Computed values

## surface reaction CH3C(O)CHC(CH2)O_ads → CH2C(O)CHC(CH2)O_ads + H_ads on RuAl(110), Al/Ru termination
harmonic transition-state theory on r²SCAN+rVV10//rev-vdW-DF2 results
remark: the same calculation in rev-vdW-DF2 missed its lab check on barriers; the slab's lower magnetic state isn't used
log₁₀ of the forward rate constant kf (s⁻¹) at 200 °C: 11.1
log₁₀ of the forward rate constant kf (s⁻¹) at 300 °C: 11.4
log₁₀ of the forward rate constant kf (s⁻¹) at 400 °C: 11.6
common logarithm of the rate constant of the back reaction in s⁻¹ per site, at 300 °C and unit coverages: 8.2

## reaction Al(CH3CH(CH2)CH3)3Br* + ZrBr3* → Al(CH3CH(CH2)CH3)2Br* + Zr(CH3CH(CH2)CH3)Br3* on Al-terminated D023-ZrAl3(110)
harmonic transition-state theory on optB88-vdW//rev-vdW-DF2 results
remark: the same calculation in rev-vdW-DF2 missed its lab check on barriers
200 °C forward rate constant per site at unit coverages, log10(k/s⁻¹): 5.1
300 °C forward rate constant per site at unit coverages, log10(k/s⁻¹): 6.4
400 °C forward rate constant per site at unit coverages, log10(k/s⁻¹): 7.2
common logarithm of the rate constant of the back reaction in s⁻¹ per site, at 300 °C and unit coverages: 0.8

## reaction ScI* → Sc* + I* on Sc/Si-terminated ScSi(010) (axes c < a < b)
harmonic transition-state theory on r²SCAN+rVV10//rev-vdW-DF2 results
remark: the same calculation in rev-vdW-DF2 missed its lab check on barriers
log₁₀ of the forward rate constant kf (s⁻¹) at 200 °C: 4.5
log₁₀ of the forward rate constant kf (s⁻¹) at 300 °C: 5.8
log₁₀ of the forward rate constant kf (s⁻¹) at 400 °C: 6.8
common logarithm of the rate constant of the back reaction in s⁻¹ per site, at 300 °C and unit coverages: 10.3

## Al(C2H5)2–aminoalkoxide bond scission, Al(C2H5)2(dmap)* → Al(C2H5)2* + dmap*, on the aluminum-terminated NiAl(100) surface, dmap: 1-dimethylamino-2-propoxide
harmonic transition-state theory on RPBE//rev-vdW-DF2 results
log₁₀ of the forward rate constant kf (s⁻¹) at 200 °C: 10.6
log₁₀ of the forward rate constant kf (s⁻¹) at 300 °C: 11.1
log₁₀ of the forward rate constant kf (s⁻¹) at 400 °C: 11.4
common logarithm of the rate constant of the back reaction in s⁻¹ per site, at 300 °C and unit coverages: 4.8
log10 of the reaction probability per gas-surface collision at 300 °C: -5.2

## the reaction Hf(MeCp)(NH3)* → Hf(MeCp)* + NH3* on Hf/N-terminated HfN(100)
harmonic transition-state theory on optB88-vdW//rev-vdW-DF2 results
remark: the same calculation in rev-vdW-DF2 missed its lab check on barriers
log₁₀ of the forward rate constant kf (s⁻¹) at 200 °C: 6.0
log₁₀ of the forward rate constant kf (s⁻¹) at 300 °C: 7.4
log₁₀ of the forward rate constant kf (s⁻¹) at 400 °C: 8.3
common logarithm of the rate constant of the back reaction in s⁻¹ per site, at 300 °C and unit coverages: 4.5

## the reaction CF3C(O)CC(CF3)O* → CC(CF3)O* + CF3CO* on Ir(100)
harmonic transition-state theory on r²SCAN+rVV10//rev-vdW-DF2 results
remark: the same calculation in rev-vdW-DF2 missed its lab check on barriers
log₁₀ of the forward rate constant kf (s⁻¹) at 200 °C: 1.7
log₁₀ of the forward rate constant kf (s⁻¹) at 300 °C: 3.7
log₁₀ of the forward rate constant kf (s⁻¹) at 400 °C: 5.1
common logarithm of the rate constant of the back reaction in s⁻¹ per site, at 300 °C and unit coverages: 1.7

## Si3H8* + I* → SiH3SiH2SiH2* + HI* on NbSi2(10-12) (Si termination, precovered with 5.2 I per nm²), surface cell area 1.53 nm²
harmonic transition-state theory on rev-vdW-DF2 results
remark: this method missed its lab check on clean surfaces' barriers; an adsorbed state may be short-lived; the barrier may be too high, as the path starts above the reactants' lowest state; the surface itself rearranges
200 °C forward rate constant per site at unit coverages, log10(k/s⁻¹): -7.6
300 °C forward rate constant per site at unit coverages, log10(k/s⁻¹): -4.2
400 °C forward rate constant per site at unit coverages, log10(k/s⁻¹): -1.8

## the reaction MoO2Cl2* → MoO2Cl* + Cl* on Si-terminated tetragonal MoSi2(112) precovered with 7.3 H per nm², 1.24 nm² cell
harmonic transition-state theory on rev-vdW-DF2 results
remark: this method missed its lab check on clean surfaces' barriers; the surface itself rearranges; the layer rearranges into a higher form than its reference, and a lower one may exist; an adsorbed state may be short-lived; it may split as it lands; may be too fast, as any rise to the separated fragments isn't counted
log₁₀ of the forward rate constant kf (s⁻¹) at 200 °C: 10.4
log₁₀ of the forward rate constant kf (s⁻¹) at 300 °C: 10.8
log₁₀ of the forward rate constant kf (s⁻¹) at 400 °C: 11.1

## reaction CH3CH2I* → C2H5* + I* on Ru(0001) precovered with 1.3 hfac per nm², 1.59 nm² cell, hfac: hexafluoroacetylacetonate
harmonic transition-state theory on r²SCAN+rVV10//rev-vdW-DF2 results
remark: the same calculation in rev-vdW-DF2 missed its lab check on clean surfaces' barriers; further bonds break past the saddle
log₁₀ of the forward rate constant kf (s⁻¹) at 200 °C: 10.3
log₁₀ of the forward rate constant kf (s⁻¹) at 300 °C: 10.8
log₁₀ of the forward rate constant kf (s⁻¹) at 400 °C: 11.1
common logarithm of the rate constant of the back reaction in s⁻¹ per site, at 300 °C and unit coverages: -4.1

## the reaction SiH(CH3)3* → SiH(CH3)2* + CH3* on Mo(110) precovered with 2.9 (CH3)3CN per nm², 1.75 nm² cell
harmonic transition-state theory on rev-vdW-DF2 results
remark: this method missed its lab check on clean surfaces' barriers; only an estimate, as no saddle converged; may be too fast, as any rise to the separated fragments isn't counted
log₁₀ of the forward rate constant kf (s⁻¹) at 200 °C: 0.9
log₁₀ of the forward rate constant kf (s⁻¹) at 300 °C: 2.5
log₁₀ of the forward rate constant kf (s⁻¹) at 400 °C: 3.7
log10 of the reactive sticking coefficient at 300 °C, neglecting site blocking by the layer: -10.5

## reaction Rh(MeCp)(chd)* → Rh(MeCp)* + chd* on Rh(211), chd: 1,3-cyclohexadiene
harmonic transition-state theory on rev-vdW-DF2 results
remark: this method missed its lab check on barriers; an adsorbate's ring lies on the surface, and has nearly left its metal; DFT didn't follow the whole path
log₁₀ of the forward rate constant kf (s⁻¹) at 200 °C: 12.0
log₁₀ of the forward rate constant kf (s⁻¹) at 300 °C: 12.1
log₁₀ of the forward rate constant kf (s⁻¹) at 400 °C: 12.2
common logarithm of the rate constant of the back reaction in s⁻¹ per site, at 300 °C and unit coverages: -6.7

## Si3H8* → SiH3SiHSiH3* + H* on Si-terminated PtSi(011) (b < a < c) with 15.8 Si nm⁻² preadsorbed, surface cell area 1.58 nm²
harmonic transition-state theory on rev-vdW-DF2 results
remark: this method missed its lab check on clean surfaces' barriers; the surface itself rearranges; the search may have missed a lower arrangement of the layer
log₁₀ of the forward rate constant kf (s⁻¹) at 200 °C: 6.2
log₁₀ of the forward rate constant kf (s⁻¹) at 300 °C: 7.2
log₁₀ of the forward rate constant kf (s⁻¹) at 400 °C: 7.9
log10 of the reaction probability per gas-surface collision at 300 °C: -4.6

## reaction AlI3* → AlI2* + I* on Al-terminated γ-TiAl(110) precovered with 8.8 Cl per nm², surface cell area 1.37 nm²
harmonic transition-state theory on rev-vdW-DF2 results
remark: this method missed its lab check on clean surfaces' barriers; the surface itself rearranges; the layer rearranges into a higher form than its reference, and a lower one may exist; the layer has a lower arrangement that the search missed; the search may have missed a lower arrangement of the layer; may include a further rebuilding of the surface; the layer is metastable; may be too fast, as any rise to the separated fragments isn't counted
log₁₀ of the forward rate constant kf (s⁻¹) at 200 °C: 6.2
log₁₀ of the forward rate constant kf (s⁻¹) at 300 °C: 7.3
log₁₀ of the forward rate constant kf (s⁻¹) at 400 °C: 8.1

## fragmentation of surface-bound CHCN into CH and CN adsorbates on NiSi(010) (Ni and Si in the terminating layer, unit cell edges b < a < c)
harmonic transition-state theory on RPBE//rev-vdW-DF2 results
log₁₀ of the forward rate constant kf (s⁻¹) at 200 °C: 1.6
log₁₀ of the forward rate constant kf (s⁻¹) at 300 °C: 3.6
log₁₀ of the forward rate constant kf (s⁻¹) at 400 °C: 4.9
common logarithm of the rate constant of the back reaction in s⁻¹ per site, at 300 °C and unit coverages: 2.5

## surface decomposition of HCO* to CH* + O* on the Si termination of Mo5Si3(110)
harmonic transition-state theory on rev-vdW-DF2 results
remark: this method missed its lab check on barriers
log₁₀ of the forward rate constant kf (s⁻¹) at 200 °C: 6.7
log₁₀ of the forward rate constant kf (s⁻¹) at 300 °C: 7.9
log₁₀ of the forward rate constant kf (s⁻¹) at 400 °C: 8.7
common logarithm of the rate constant of the back reaction in s⁻¹ per site, at 300 °C and unit coverages: -5.0

## reaction AlH(EtCp)* → Al(EtCp)* + H* on Al-terminated Ni2Al3(10-11)
harmonic transition-state theory on RPBE//rev-vdW-DF2 results
log₁₀ of the forward rate constant kf (s⁻¹) at 200 °C: 12.8
log₁₀ of the forward rate constant kf (s⁻¹) at 300 °C: 12.8
log₁₀ of the forward rate constant kf (s⁻¹) at 400 °C: 12.8
common logarithm of the rate constant of the back reaction in s⁻¹ per site, at 300 °C and unit coverages: 9.3